Calculations on cesium silver magnesium bromide (CsAgMgBr$_{4}$) (P2$_{1}$/m) with r2SCAN+rVV10 yield a hole effective mass along the b axis of 0.60 m_0. Calculations on C$_{14}$H$_{14}$CdN$_{2}$O$_{5}$S$_{2}$ (C2/c) with r2SCAN+rVV10 yield a N-site V$_{zz}$ of -6.71 ×10²¹ V/m², a η$_{Q}$(N) of 0.04, a N NQCC (absolute value) of 3.32 MHz, a highest ν$_{NQR}$(N) of 2.52 MHz, a Cd-site V$_{zz}$ of -8.06 ×10²¹ V/m² and a η$_{Q}$(Cd) of 0.33. With r2SCAN meta-GGA, we obtain for CaMgAuZn (F-43m) a D(E$_{F}$) of 0.48 per eV per atom. With r2SCAN meta-GGA, we obtain for La2Cu2O5 (C2/m) a hole effective mass along the b axis of 0.41 m_0 and an effective hole mass along a direction 12° from the a axis of 9.2 m_0. Calculations on cubic cerium copper manganese oxide CeCu₃Mn₄O₁₂ (Im3̄) with r2SCAN+U yield a R(450 nm) of 27 %, a R(550 nm) of 25 %, a R(633 nm) of 23 % and a R(650 nm) of 23 %. Calculations on CaFeV(P$_{2}$O$_{7}$)$_{2}$ (P1) with r2SCAN+U yield a Fe magnetic moment of 4.04 μ_B and a V magnetic moment of -1.54 μ_B. With r2SCAN meta-GGA, we obtain for G-phase Sc$_{6}$Ni$_{16}$Ge$_{7}$ a volume of 13.3 Å³ per atom. Calculations on the Ba-Ga-Al compound BaGaAl$_{3}$ (I4mm) with r2SCAN meta-GGA yield a plasma energy ħω_p of 3.62 eV, a root-mean-square Fermi velocity of 6.81 ×10⁵ m/s, a product of electrical resistivity ρ and carrier mean free path λ of 27.2 ×10⁻¹⁶ Ω m², a lowest plasma frequency ω$_{p}$ of 2.26 eV, a maximum plasma energy ħω_p of 4.14 eV and a resistivity–mean free path product along the best axis of 21.5 ×10⁻¹⁶ Ω m². With r2SCAN meta-GGA, we obtain for the Y-Ag-Zn-Al compound Y$_{2}$AgZn$_{4}$Al$_{3}$ (P$\bar{4}$m2) a nearest-neighbour bond length d(Zn–Al) of 2.41 Å, a nearest-neighbour bond length d(Ag–Zn) of 2.57 Å and a nearest-neighbour bond length d(Y–Al) of 3.17 Å. Calculations on cesium copper gold iodide (Cs$_{2}$CuAuI$_{6}$) (I4/mmm) with r2SCAN+rVV10 yield a ΔE(VB1–VB2) of 0.17 eV. With r2SCAN meta-GGA, we obtain for Sc$_{4}$SbTeSe$_{2}$ (P2/m) a maximum ρλ over the transport axes of 27.7 ×10⁻¹⁶ Ω m². Calculations on Cu$_{3}$Ga$_{2}$(SeO$_{3}$)$_{6}$ (P2$_{1}$/c) with r2SCAN meta-GGA yield a formation energy of -1.02 eV atom⁻¹.